With r²SCAN, we obtain for trigonal CrCdKO3 (P3m1) a crystal density of 5.48 g/cm3, an energy relative to the most stable decomposition products of 140 meV per atom and an atomization energy per atom of 4.06 eV per atom.
Calculations on trigonal AlGe2I7 (P31m) with r²SCAN+D4 yield a crystal density of 3.61 g/cm3 and an energy relative to the most stable decomposition products of 43 meV per atom.